Computed values

Cs2AuInI6 (P4/mmm) | DFT-LDA | density of states N(E) averaged over approximately E<sub>F</sub> ± 0.2 eV: 0.122 states/eV per atom
CrSe2 (P-3m1), +2% uniaxial strain along [11-20] | rVV10 | density of states N(E) averaged over approximately E<sub>F</sub> ± 0.2 eV: 0.606 states/eV per atom | Fermi-surface average of v<sub>F</sub>: 3.674 10⁵ m/s | spin polarization near the Fermi level: 65.96 % | maximum local spin moment: 2.433 μB | ΔE vs. the undeformed cell: 2.073 meV atom⁻¹ | uniaxial stress σ (positive in tension): 1.583 GPa
Zr<sub>2</sub>NbTe<sub>6</sub> (C2/m) | DFT (PBEsol) | density of states N(E) averaged over approximately E<sub>F</sub> ± 0.2 eV: 0.551 states/eV per atom
orthorhombic WB, uniaxial strain ε = +0.75% along [001] | rev-vdW-DF2 | density of states N(E) averaged over approximately E<sub>F</sub> ± 0.2 eV: 0.397 states/eV per atom | Fermi-surface average of v<sub>F</sub>: 6.689 10⁵ m/s
gamma-Nb4N3 (I4/mmm), -2.4% biaxial strain in the (001) plane | DFT (PBE) | density of states N(E) averaged over approximately E<sub>F</sub> ± 0.2 eV: 0.369 states/eV per atom
kappa-AlFe<sub>3</sub>C, uniaxial strain ε = -0.75% along [001] | DFT (PBE) | density of states N(E) averaged over approximately E<sub>F</sub> ± 0.2 eV: 1.021 states/eV per atom | spin polarization near the Fermi level: -46.08 % | maximum local spin moment: 0.993 μB
RhCuAl2 (P4/mmm) | DFT-LDA | density of states N(E) averaged over approximately E<sub>F</sub> ± 0.2 eV: 0.306 states/eV per atom | Fermi-surface average of v<sub>F</sub>: 7.234 10⁵ m/s
Pt<sub>2</sub>VSe<sub>4</sub>Te<sub>2</sub> (P-3m1), (0001) biaxial strain, ε = -2% | PBE+D3(BJ) | density of states N(E) averaged over approximately E<sub>F</sub> ± 0.2 eV: 0.477 states/eV per atom | spin polarization near the Fermi level: 65.40 % | maximum local spin moment: 1.577 μB | ΔE vs. the undeformed cell: 7.074 meV atom⁻¹ | mean in-plane stress (negative in compression): -2.240 GPa
BiBa2NbO6 (P4/mmm) | r2SCAN meta-GGA | density of states N(E) averaged over approximately E<sub>F</sub> ± 0.2 eV: 0.117 states/eV per atom
1T-PtSSe | DFT-LDA (remark: doubtful) | density of states N(E) averaged over approximately E<sub>F</sub> ± 0.2 eV: 0.176 states/eV per atom
MnP-type NiSi (Pnma), (001) biaxial strain, ε<sub>∥</sub> = +2%, ε<sub>⊥</sub> = 0 | rev-vdW-DF2 | density of states N(E) averaged over approximately E<sub>F</sub> ± 0.2 eV: 0.265 states/eV per atom
Pt<sub>4</sub>MgAu (P-6) | PW91 | density of states N(E) averaged over approximately E<sub>F</sub> ± 0.2 eV: 0.636 states/eV per atom
InCd<sub>2</sub> (I4/mmm) | DFT (PBEsol) | density of states N(E) averaged over approximately E<sub>F</sub> ± 0.2 eV: 0.356 states/eV per atom | Fermi-surface average of v<sub>F</sub>: 12.11 10⁵ m/s
PdTiGe (P4/nmm) | DFT (PBEsol) | density of states N(E) averaged over approximately E<sub>F</sub> ± 0.2 eV: 0.796 states/eV per atom
WLuAs<sub>3</sub> (R-3c) | WC | density of states N(E) averaged over approximately E<sub>F</sub> ± 0.2 eV: 0.627 states/eV per atom
TiZr<sub>2</sub>C<sub>3</sub> (Immm), fixed Nb<sub>2</sub>TiC<sub>3</sub> cell | r2SCAN meta-GGA | density of states N(E) averaged over approximately E<sub>F</sub> ± 0.2 eV: 0.126 states/eV per atom
NbMo (Pm-3m) | DFT (PBE) | density of states N(E) averaged over approximately E<sub>F</sub> ± 0.2 eV: 0.581 states/eV per atom
PbZnTe2 (R3m), on the lattice of HgZnTe2 | DFT (PBE) (remark: doubtful) | density of states N(E) averaged over approximately E<sub>F</sub> ± 0.2 eV: 0.070 states/eV per atom
L12 Ni<sub>3</sub>Ti | r2SCAN meta-GGA | density of states N(E) averaged over approximately E<sub>F</sub> ± 0.2 eV: 0.399 states/eV per atom | Fermi-surface average of v<sub>F</sub>: 2.132 10⁵ m/s | isotropic shear modulus μ (Hill approximation): 105.7 GPa | VRH-averaged elastic modulus E: 271.7 GPa | single-crystal elastic constant C11: 314.8 GPa | single-crystal elastic constant C12: 158.9 GPa
L12 ZnPt<sub>3</sub> (Pm-3m), uniaxial strain ε = +2% along [001] | DFT (PBE) | density of states N(E) averaged over approximately E<sub>F</sub> ± 0.2 eV: 0.902 states/eV per atom | ΔE vs. the undeformed cell: 2.369 meV atom⁻¹ | uniaxial stress σ (positive in tension): 2.654 GPa
SnAuMgLi (F-43m) | r2SCAN meta-GGA | density of states N(E) averaged over approximately E<sub>F</sub> ± 0.2 eV: 0.145 states/eV per atom
Ta4SeTe, sheet, +2.25% uniaxial strain in its plane, at right angles to a shortest lattice vector | WC | density of states N(E) averaged over approximately E<sub>F</sub> ± 0.2 eV: 0.732 states/eV per atom
RhRu<sub>2</sub> (Cmcm), (100) biaxial strain, ε = -3% | r2SCAN meta-GGA | density of states N(E) averaged over approximately E<sub>F</sub> ± 0.2 eV: 0.789 states/eV per atom | ΔE vs. the undeformed cell: 54.12 meV atom⁻¹ | mean in-plane stress (negative in compression): -21.59 GPa
hexagonal VSi<sub>2</sub> | PW91 | density of states N(E) averaged over approximately E<sub>F</sub> ± 0.2 eV: 0.586 states/eV per atom
CoSb<sub>2</sub>Te<sub>4</sub>, two-dimensional crystal, in-plane strain: +1.5%, biaxial | DFT (PBEsol) | density of states N(E) averaged over approximately E<sub>F</sub> ± 0.2 eV: 0.568 states/eV per atom | spin polarization near the Fermi level: 51.76 % | maximum local spin moment: 0.960 μB
MoFeBa<sub>2</sub>Se<sub>6</sub> (I4/m), at 6 GPa | DFT (PBEsol) (remark: doubtful) | density of states N(E) averaged over approximately E<sub>F</sub> ± 0.2 eV: 0.514 states/eV per atom | spin polarization near the Fermi level: -66.17 % | maximum local spin moment: 2.358 μB
In (I4<sub>1</sub>/amd) | rSCAN | density of states N(E) averaged over approximately E<sub>F</sub> ± 0.2 eV: 0.516 states/eV per atom | Fermi-surface average of v<sub>F</sub>: 13.53 10⁵ m/s
LaAu<sub>3</sub>SiAl (P2/m), under uniaxial strain of -4.5% in the [100] direction, other dimensions fixed | DFT (PBE) | density of states N(E) averaged over approximately E<sub>F</sub> ± 0.2 eV: 0.364 states/eV per atom | ΔE vs. the undeformed cell: 22.71 meV atom⁻¹ | uniaxial stress σ (positive in tension): -8.601 GPa
Pt<sub>3</sub>V (Pm-3m), (111) biaxial strain, ε = -0.5% | DFT (PBE) | density of states N(E) averaged over approximately E<sub>F</sub> ± 0.2 eV: 1.121 states/eV per atom | spin polarization near the Fermi level: 72.52 % | maximum local spin moment: 1.436 μB | ΔE vs. the undeformed cell: 1.153 meV atom⁻¹ | mean in-plane stress (negative in compression): -2.400 GPa; vs experiment: unstrained Pt3V (phase not stated): ordered moment 1 μB (for V, 1.7 K, atomically ordered)
TaZrCSi (R3m) | WC | density of states N(E) averaged over approximately E<sub>F</sub> ± 0.2 eV: 0.688 states/eV per atom | Fermi-surface average of v<sub>F</sub>: 3.753 10⁵ m/s
Zn3P2 (Pn-3m), at 4 GPa | DFT (PBE) | density of states N(E) averaged over approximately E<sub>F</sub> ± 0.2 eV: 0.121 states/eV per atom
Zn<sub>2</sub>ScAu (Fm-3m) | vdW-DF-cx | density of states N(E) averaged over approximately E<sub>F</sub> ± 0.2 eV: 0.311 states/eV per atom | Fermi-surface average of v<sub>F</sub>: 6.563 10⁵ m/s | isotropic shear modulus μ (Hill approximation): 43.35 GPa | VRH-averaged elastic modulus E: 115.4 GPa | single-crystal elastic constant C11: 136.7 GPa | single-crystal elastic constant C12: 102.5 GPa